Calculated properties

## amorphous Si3N4 with surface densities of 4.3 NH2 and 4.3 NH per nm², H2O adsorbed on a full inhibitor layer of acetic acid (bound by AcOH + NH2* → C2H3O2* + NH3; 4.3 per nm²), 1.16 nm² cell, gas at 10 Pa
transition-state theory on r2SCAN+rVV10 results
remark: this method missed its lab check on layers' densities and losses; one patch of a glass that a learned potential made; the slab has a lower form
log10 of the equilibrium fractional coverage by the intact molecule, ignoring reactions (250 °C): -6.1

## α-cristobalite SiO2(101) with 4.9 NH2 per nm², etch step (*O)3Si(NH2) + HF(g) + NH3(g) → (*O)2SiF(NH2) + *OH + NH3(g) (HF breaking the Si-O back bond, with NH3 as the proton's relay), 1.63 nm² cell
rev-vdW-DF2//r2SCAN+rVV10 results
remark: not checked against measurements; a better way to the gas may need less; the surface is metastable, as it has a lower form
desorption energy of the gaseous product: 0.37 eV

## [La(C6H5O7)(H2O)6] in water, tricapped trigonal prismatic, singlet, ligand bound by 3 carboxyl O, protonated at alcohol O; ligand, in any protonation state: citrate
B3LYP-D4/C-PCM with no outer waters results
O-H bond length of the most positive H: 0.970 Å
zero-point energy: 684.3 kJ/mol
coordination number of La: 9

## short-circuited thin-film capacitor of (001)-oriented P4mm BaTiO3 contacted by the SrO planes of two SrRuO3(001) electrodes, 17 cation planes thick, ending in TiO2, cubic perovskite SrRuO3 strained to fit the film, abrupt single-domain model, with Al in place of all the outermost cations at its top interface, polarized toward the top interface, reached by spontaneous reversal from the opposite polarity, planes counted from the interface that the polarization points away from
r2SCAN+rVV10 results
remark: not checked against measurements
density of states at the Fermi level in cation plane 1: 0.027 per eV per cation
density of states at the Fermi level in cation plane 2: 0.0012 per eV per cation
density of states at the Fermi level in cation plane 3: 0.00063 per eV per cation
density of states at the Fermi level in cation plane 4: 2.1e-05 per eV per cation
density of states at the Fermi level in cation plane 5: 1.8e-05 per eV per cation
density of states at the Fermi level in cation plane 6: 5.3e-07 per eV per cation

## copper (Fm-3m), Cl_{i} migration, under 1 bar each of HCl and H2, as if the solution stayed dilute and no compound formed
PBEsol + harmonic transition-state theory on rescaled r2SCAN geometries and vibrations results
remark: not checked against measurements; the small cell strains the interstitial, raising its energy; the small cell strains the saddle, raising its energy
log10 of the permeability in atoms/(m s) (100 °C): -54.6
log10 of the permeability in atoms/(m s) (400 °C): -22.5
log10 of the permeability in atoms/(m s) (800 °C): -7.6

## Σ11 (113)[1-10] symmetric tilt grain boundary of CaF2-structured CoSi2 with substitutional B on Si sites, 1.07 solute atoms per nm²
PBEsol results
remark: not checked against measurements
segregation energy from the same sort of site in bulk CoSi2 (negative if bound) (most stable site): -1.24 eV

## amorphous indium gallium zinc oxide with an atomic ratio of In:Ga:Zn = 1:3:2, O atom (bonded to 3 Ga; 3.02 Å from the defect) at interstitial H (charge -1; as H on metal; nearest metals Ga at 1.6 Å, Zn at 1.8 Å, Ga at 3.0 Å, Ga at 3.3 Å and Zn at 3.4 Å)
r²SCAN results
remark: not checked against measurements; a learned potential made the glass; usually not the lowest form at this charge; without the cell's charged background, about 0.2 eV higher per unit of positive charge; with the core hole its sign may differ
initial-state O 1s binding-energy shift (relative to its element's mean in the defect-free film): 0.28 eV
initial-state O 1s binding-energy shift (relative to the same atom without the defect): -0.09 eV

## near-interfacial oxygen vacancy in the SiO2/Si(001) system, 0.0 Å into the Si from interface 1, total charge 0, reaction: Si-Si + HF → Si-F + H-Si
HSE06 results
remark: one path at one site in one model; an end point may not be fully relaxed; more than one step, with one saddle converged; the reactants have a lower arrangement; not checked against measurements
forward barrier: 1.53 eV

## (100) slab in vacuum with 5 cation layers cleaved from bulk α-PbO2-type TiO2 (space group Pbcn), indexed on a 4.5 × 5.5 × 4.9 Å cell, bare
one-shot HSE06 on r2SCAN+rVV10 orbitals and geometries results
remark: not checked against measurements; these methods wrongly put other TiO2 phases below rutile
energy relative to the bulk rutile (P42/mnm) phase: 420.7 meV per cation
energy of the crystal that it was cut from relative to the bulk rutile (P42/mnm) phase: -8.7 meV per cation

## amorphous InGaZnO4 of low density (5.53 g/cm³), Ga atom (bonded to 5 O at 1.83 to 2.06 Å), defect-free, quenched sample 6
LAK on r2SCAN geometries results
remark: such values missed their lab check; a learned potential made the glass
quadrupole coupling C_Q of ⁷¹Ga: -16.6 MHz

## 4.5×10²⁰ cm⁻³ Ga-doped SiC (polytype 3C, F-43m, C-site dopant fraction 0.926%), periodic array of neutral dopants, at the undoped r2SCAN lattice, no spin-orbit coupling
LAK on r2SCAN geometries results
remark: not checked against measurements
theoretical mean energy of the majority-spin impurity band in the gap (above the valence band edge): 0.85 eV
theoretical bottom of the majority-spin impurity band in the gap (above the valence band edge): 0.79 eV
theoretical top of the majority-spin impurity band in the gap (above the valence band edge): 0.91 eV
filling of the majority-spin impurity band in the gap: 100 %
share on Ga of the majority-spin impurity band in the gap: 29 %
share on Ga's neighbors of the majority-spin impurity band in the gap: 24 %

## loss of one H atom from adsorbed N(CH3)3 to the Ru(0001) surface, leaving CH3N(CH2)CH3* and H*
rev-vdW-DF2 results
remark: not checked against measurements
reaction energy (each species adsorbed separately): -0.40 eV

## one N atom replacing one O atom in amorphous In-Zn oxide (In:Zn atomic ratio 1:1), at an O site originally bonded to Zn at 1.92 Å, Zn at 1.96 Å, Zn at 2.04 Å, In at 2.21 Å
HISS results
remark: a learned potential made the glass; not checked against measurements, and a related check on crystals missed; a single hole may be bound too weakly; one site in one model
transition level below conduction band (0/-1): 0.69 eV
transition level above valence band (0/-1): 2.16 eV

## GeH4 adsorbed on bare Si(100), with buckled dimers (p(2×2)), coverage 0.85 per nm², reacted: split into GeH3 (on Si) and H (on Si), 1 Ge-H bond opened
HSE06-D3//r2SCAN+rVV10 results
remark: the same calculation in r2SCAN+rVV10 missed its lab check; other products may be lower
reactive adsorption energy from the gas (negative if exothermic): -2.12 eV

## anatase TiO2 with 1 B for Ti and 1 Ta for Ti in 8 formula units, lowest arrangement found, stress-free, space group P1
r2SCAN+rVV10 results
remark: not checked against measurements
effective coordination number of B: 3
largest displacement of B from its ideal site: 1.13 Å
mean bond length of Ta: 1.954 Å
shortest bond of Ta: 1.860 Å
effective coordination number of Ta: 5.6
largest displacement of Ta from its ideal site: 0.15 Å

## monoclinic hafnium oxide, O interstitial (O_{i}), net spin 1 μB at charge +1 and 0 μB at charge 0
r²SCAN results
remark: one vibration describes it poorly; from an extrapolated curve; such values missed their lab check
Huang Rhys factor (charge +1, from the geometry of charge 0): 36